At the r²SCAN level, a (111) slab of Ru2Tm3La2 in #15 shows a vacuum work function of 2.70 eV. According to r²SCAN, the (010) surface of Pd3Pb3Bi4 in Cmcm has a vacuum work function of 3.69 eV. At the r2SCAN+rVV10 level, the (110) surface of IrTe3 in Im-3 shows a vacuum work function of 4.41 eV. According to r2SCAN+rVV10, a (110) slab of Al2RhNi in #225 (spin-unpolarized) has a vacuum work function of 4.95 eV. According to r²SCAN, a (010) slab of Al4Hg in #63 has a vacuum work function of 4.52 eV. According to r²SCAN, a (010) slab of Os5Ta4Li in #12 has a vacuum work function of 4.80 eV. At the r²SCAN level, the (112) surface of TiRu4Si5 in P4/mmm shows a vacuum work function of 4.55 eV. According to r²SCAN, the (310) surface of Ti4WC5 in I4/m has a vacuum work function of 3.93 eV. According to r²SCAN, a (02-21) slab of AuTa3 in #166 has a vacuum work function of 4.57 eV. At the r²SCAN level, a (103) slab of Hg2Ti in #139 shows a vacuum work function of 4.36 eV. At the r²SCAN level, the (110) surface of B2 YIr in Pm-3m shows a vacuum work function of 3.74 eV. At the r2SCAN+D4 level, a (001) slab of TiHf2Te2 in #139 shows a vacuum work function of 3.91 eV. According to r²SCAN, a (001) slab of ScLaSb in #139 has a vacuum work function of 2.18 eV. At the r²SCAN level, the (023) surface of Sc3O4 in Cmcm shows a vacuum work function of 3.12 eV. At the r²SCAN level, the (0001) surface of YHfB4 in P6/mmm shows a vacuum work function of 3.15 eV. According to r²SCAN, a (10-10) slab of hexagonal Laves phase Al2Zr has a vacuum work function of 3.83 eV. According to r²SCAN, a (211) slab of TcZr in #221 has a vacuum work function of 3.72 eV. At the GGA-PBEsol level, a (310) slab of Nb5O4 in #87 shows a vacuum work function of 4.17 eV. According to r²SCAN, the (001) surface of Sc2AsS in P4/nmm has a vacuum work function of 2.58 eV. According to r²SCAN, a (110) slab of Pt3Ir6Ti7N3 in #221 has a vacuum work function of 4.09 eV. According to r²SCAN, a (001) slab of Co2B in #140 has a vacuum work function of 5.15 eV. According to r²SCAN, a (111) slab of PtNiMg2 in #225 has a vacuum work function of 3.89 eV. At the r²SCAN level, a (001) slab of V4RbO10 in #71 shows a vacuum work function of 3.88 eV. At the r²SCAN level, a (210) slab of PtBaGe in #198 shows a vacuum work function of 3.08 eV.